formula & symmetry & method & result \\
\hline
Y$_5$Zr intermetallic & Cm & r2SCAN & stiffness matrix element C$_{46}$ 0.9 GPa \\
NaClO$_2$·3H$_2$O & P$\bar{1}$ & r²SCAN+rVV10 & stiffness matrix element C$_{45}$ -1.1 GPa; stiffness matrix element C$_{46}$ 0.8 GPa; stiffness matrix element C$_{56}$ 1.9 GPa \\
VRhIr2 & Ama2 & r2SCAN & stiffness matrix element C$_{44}$ 198 GPa; stiffness matrix element C$_{55}$ 143 GPa; stiffness matrix element C$_{66}$ 150 GPa \\
orthorhombic CuGeO3 & Pmma & r²SCAN+rVV10 & stiffness matrix element C$_{11}$ 49.7 GPa; stiffness matrix element C$_{12}$ 33.8 GPa; stiffness matrix element C$_{13}$ 43.4 GPa; stiffness matrix element C$_{22}$ 344 GPa; stiffness matrix element C$_{23}$ 41.8 GPa; stiffness matrix element C$_{33}$ 78.8 GPa \\
CsV(SO4)2 & P-3 & r²SCAN+U & stiffness matrix element C$_{15}$ -1.6 GPa \\
LiTl2PaS4 & P2/m & r²SCAN+rVV10 & stiffness matrix element C$_{11}$ 60.1 GPa; stiffness matrix element C$_{12}$ 22.5 GPa; stiffness matrix element C$_{13}$ 28.9 GPa; stiffness matrix element C$_{22}$ 82.9 GPa; stiffness matrix element C$_{23}$ 33.2 GPa; stiffness matrix element C$_{33}$ 89.1 GPa \\
CoIr intermetallic & Pmma & r2SCAN & stiffness matrix element C$_{44}$ 130 GPa; stiffness matrix element C$_{55}$ 104 GPa; stiffness matrix element C$_{66}$ 111 GPa \\
TeSe$_2$ & C2 & r²SCAN+rVV10 & stiffness matrix element C$_{46}$ -12.0 GPa \\